Calculated properties

Rh2P on InAlAs2(001) by r2SCAN meta-GGA => interface energy 1.10 J/m²
P42/mnm TaO2(100) on Fm-3m Pd(111) by r2SCAN+rVV10 => work of separation 2.06 J/m², shortest distance across 2.45 Å, contact potential -0.47 eV